Computed values

With PBEsol, we obtain for InGaSb2 (Pm) an energy relative to the Cm order with 58% unlike pairs of 5.054 meV/atom. With HSE06+D3(BJ), we obtain for monoclinic ordered Cs0.75Rb1.25O (Cm) (ordering with Cm symmetry, 42% of pairs unlike) (remark: doubtful: it includes the strain energy of another functional's geometry) an energy relative to the Cm order with 58% unlike pairs of -1.018 meV/atom.